First-principles data

r2SCAN+rVV10 gives Ca<sub>6</sub>Te<sub>5</sub> [C2/m] (at 600 kelvin) a percentage ratio of third-order to harmonic forces under classical thermal sampling of 30 and a 4ph percentage of the scattering rate of heat-carrying modes of 15. r2SCAN + SOC predicts that electrons in ScP3O9 [Cc] (remark: The electrons are so heavy that they may hop rather than move in bands, which the calculation assumes) has a thermoelectric power at 600 K and a carrier density of 1e+18 cm⁻³ of -786 uV/K, a thermoelectric power at 600 K and a carrier density of 1e+19 cm⁻³ of -588 uV/K, a thermoelectric power at 600 K and a carrier density of 1e+20 cm⁻³ of -389 uV/K and a thermoelectric power at 600 K and a carrier density of 1e+21 cm⁻³ of -193 uV/K. r2SCAN+U gives BaCoP<sub>2</sub>O<sub>7</sub> [P-1] (at 300 kelvin) a percentage ratio of third-order to harmonic forces under classical thermal sampling of 13, a 4ph percentage of the scattering rate of heat-carrying modes of 16 and a Wigner coherence term as a percentage of total κ<sub>L</sub> of 13. HSE06 + SOC predicts that holes in Na2PtF6 [P321] (remark: The holes are so heavy that they may hop rather than move in bands, which the calculation assumes) has a thermoelectric power at 600 K and a carrier density of 1e+18 cm⁻³ of 811 uV/K, a thermoelectric power at 600 K and a carrier density of 1e+19 cm⁻³ of 612 uV/K, a thermoelectric power at 600 K and a carrier density of 1e+20 cm⁻³ of 413 uV/K and a thermoelectric power at 600 K and a carrier density of 1e+21 cm⁻³ of 209 uV/K. r²SCAN gives Zn<sub>2</sub>(BO<sub>3</sub>)(OH) [P2<sub>1</sub>] a C<sub>11</sub> of 54.8 GPa, a C<sub>12</sub> of 31.4 GPa, a C<sub>13</sub> of 19.4 GPa, a C<sub>22</sub> of 137 GPa, a C<sub>23</sub> of 10.2 GPa and a C<sub>33</sub> of 43.8 GPa. HSE06 gives SrIn<sub>2</sub>As<sub>2</sub>O<sub>7</sub> [R32] a clamped-ion dielectric permittivity ε(∞) of 2.98, a refractive index (RI) of 1.73, an optical birefringence of 0.096, a normal-incidence reflectivity from ε<sub>∞</sub> of 0.071 and an electronic polarizability of 21.4 Å³ per formula unit. r²SCAN gives V<sub>2</sub>C (divanadium carbide) [P-3m1] (at 300 kelvin) (remark: metallic, and in good metals electrons carry most of the heat; the lattice part leaves out scattering by electrons, so may be too high) a κ<sub>e</sub> (Wiedemann–Franz, 300 K) of 30 W/m-K, an a-axis lattice thermal conductivity of 190 W/m-K, a κ<sub>L</sub> along b of 190 W/m-K and a κ<sub>L</sub>,c of 58 W/m-K. HSE06 + SOC gives CaRu2As2 [I4/mmm] an intrinsic S<sub>aa</sub>(300 K) of -1 uV/K, an intrinsic S<sub>aa</sub>(600 K) of -2 uV/K, an intrinsic S<sub>aa</sub>(900 K) of -3 uV/K, an intrinsic c-axis thermopower at room temperature of -1 uV/K, an intrinsic c-axis thermopower at 600 K of -2 uV/K and an intrinsic c-axis thermopower at 900 K of -2 uV/K. r2SCAN+rVV10 predicts that YTeO<sub>3</sub>(NO<sub>3</sub>) [Cmce] has a root-mean-square displacement of Y along one axis at 0 K of 0.038 Å, a root-mean-square displacement of N along one axis at 0 K of 0.059 Å, a root-mean-square displacement of Te along one axis at 0 K of 0.033 Å and a root-mean-square displacement of O along one axis at 0 K of 0.069 Å. r2SCAN+rVV10 predicts that ZnCl<sub>2</sub> (zinc chloride) [P4<sub>2</sub>/nmc] (at 300 kelvin) has a 50% thermal conductivity accumulation frequency of 56 1/cm and a 90% thermal conductivity accumulation frequency of 103 1/cm. HSE06 + SOC gives n-type conduction in ZnGaPS [R3m] a max. power factor/τ (Seebeck magnitude ≥ 100 μV/K, T = 300 K) of 9.5 ×10¹⁰ W/(m K² s) and a max. power factor/τ (Seebeck magnitude ≥ 100 μV/K, T = 600 K) of 37 ×10¹⁰ W/(m K² s). r2SCAN+rVV10 predicts that Fr<sub>2</sub>Ag<sub>2</sub>ZrSe<sub>4</sub> [C222] has a c<sub>v</sub> at 298 K of 0.203 J g⁻¹ K⁻¹. PBEsol + SOC gives ThRh<sub>2</sub> [P6<sub>3</sub>/mmc] a phonon energy at which the cumulative resistivity at 77 K reaches 50% of its total of 9.4 meV. r2SCAN+rVV10 predicts that BaGa<sub>2</sub>Se<sub>2</sub>S<sub>2</sub> [Cccm] (at 300 kelvin) has a median mean free path of heat-carrying phonons of 27 nm, a median group velocity v<sub>g</sub> of the heat carriers of 1.9 km/s and a thermal-conductivity-weighted median phonon lifetime of 14 ps. HSE06 + SOC gives hole carriers in clinopyroxene magnesium metagermanate a thermoelectric power at room temperature and a carrier density of 1e+18 cm⁻³ of 645 uV/K, a thermoelectric power at room temperature and a carrier density of 1e+19 cm⁻³ of 448 uV/K, a thermoelectric power at room temperature and a carrier density of 1e+20 cm⁻³ of 256 uV/K and a thermoelectric power at room temperature and a carrier density of 1e+21 cm⁻³ of 108 uV/K. r²SCAN gives KNb(PO<sub>4</sub>)<sub>2</sub> [C2/c] a c<sub>v</sub> at 298 K of 0.621 J g⁻¹ K⁻¹. r2SCAN+U predicts that RbMoO(PO4)Cl [P4/nmm] has a c<sub>v</sub> at 298 K of 0.499 J g⁻¹ K⁻¹. r²SCAN gives BaCa<sub>2</sub>In<sub>6</sub>O<sub>12</sub> [P-6] a volume per atom of 13.2 Å³ per atom. r2SCAN and r2SCAN+rVV10 predicts that NH<sub>4</sub>AgWS<sub>4</sub> [I-4] (remark: has imaginary modes) has a clamped-ion dielectric permittivity ε(∞) of 5.03, a refractive index (RI) of 2.24, an optical birefringence of 0.260, a normal-incidence reflectivity from ε<sub>∞</sub> of 0.147, an electronic polarizability of 25.0 Å³ per formula unit and a maximum polar-mode LO frequency ω<sub>LO</sub> of 3375 1/cm. r²SCAN predicts that Y<sub>3</sub>CuSiSe<sub>7</sub> [P6<sub>3</sub>] (remark: without LO-TO splitting) has an ω<sub>max</sub>(Γ) of 446 1/cm. r²SCAN predicts that ErB₂C₂ [#127] has a mean onsite force constant of the erbium atoms of 150 N/m, a mean onsite force constant of the boron atoms of 391 N/m and a mean onsite force constant of the carbon atoms of 426 N/m. r2SCAN+rVV10 predicts that Ag3InGa2Se6 [I-4] (at 300 K) has a percentage ratio of third-order to harmonic forces under classical thermal sampling of 22, a 4ph percentage of the scattering rate of heat-carrying modes of 33 and a Wigner coherence term as a percentage of total κ<sub>L</sub> of 39. r²SCAN predicts that raspite (lead tungstate) (at 300 kelvin) has an a-axis lattice thermal conductivity of 1.2 W/m-K, a κ<sub>L</sub> along b of 1.7 W/m-K and a κ<sub>L</sub>,c of 0.96 W/m-K. r²SCAN gives Zn₄KAsP₂ [#166] a root-mean-square displacement of phosphorus along the c axis at 298 K of 0.126 Å and an rms displacement of P perpendicular to c at 298 K of 0.093 Å.